Computed values

Q: What does PET-OMAD-S (machine-learned potential) give for the neutral carbon vacancy (site 3 of 4) in TaSi3C4 [Cm, monoclinic] (pure-element reservoirs, 24-atom supercell)?
A: The formation energy is -0.36 eV.

Task: estimate the PBE+D3(BJ) result for the (11-20) surface of AlB3P2As2 [R3m] (8.5 Å film) (remark: doubtful: it includes the strain energy of another functional's geometry).
Answer: surface energy 1.38 J/m²

Task: estimate the GGA-PBEsol result for a (010)-cut slab of HfNi (about 15 Å thick, with titanium in place of the outermost hafnium).
Answer: density of states within about 0.2 eV of the Fermi level 0.932 states/eV per atom

Task: estimate the SevenNet-0 (machine-learned potential) result for a neutral germanium antisite on the silicon site in ordered Si0.125Ge0.875 [P-42m, tetragonal] ((001) biaxial strain ε = -1.5%, 32-atom cell, Ge-rich limit).
Answer: formation energy 0.03 eV

Q: What does GGA-PBEsol give for a (11-20) film of KO3Br (about 12 Å thick)?
A: The electron affinity is 2.52 eV.

Q: What does PBE+D3 give for LiAg3Se2 [C2/m, monoclinic] (remark: doubtful: it includes the strain energy of another functional's geometry)?
A: The formation energy is -0.31 eV per atom.

Q: What does LAK give for the (010) face of silver copper sulfide [Cmcm, orthorhombic] (13.4 Å slab)?
A: The ionization energy is 4.92 eV.

Task: estimate the AM05 result for a neutral palladium antisite on the tungsten site in WPtPd [Imm2, orthorhombic] (-1.2% biaxial strain in the (001) plane of the ordered structure, 27-atom supercell, referenced to the pure elements) (remark: doubtful: it includes the strain energy of another functional's geometry).
Answer: formation energy 0.67 eV

Task: estimate the HSE06 hybrid DFT result for the neutral aluminum vacancy (3-fold site) in ScAl3C3 [P6_3/mmc, hexagonal] (42-atom host supercell) (remark: doubtful: the moment doesn't fit the electron count, so bands are partly filled on this k-mesh).
Answer: calculated gap between filled and empty levels 0.000 eV, net spin moment of the cell 2.772 μB and largest spin moment on one atom 0.334 μB

Q: What does GGA-PBEsol give for tin-site arsenic in ordered Si0.5Ge0.25Sn0.25 [P-4m2, tetragonal] (sublattice concentration 1/8)?
A: The calculated gap between filled and empty levels is 0.000 eV.

Q: What does DFT-LDA give for a sheet of Sb4Te3S3?
A: The ionization energy is 5.20 eV.

Q: What does GGA-PBEsol give for the (110) face of half-Heusler LuNiSb [F-43m, cubic] (10.9 Å slab)?
A: The calculated band gap is 0.00 eV.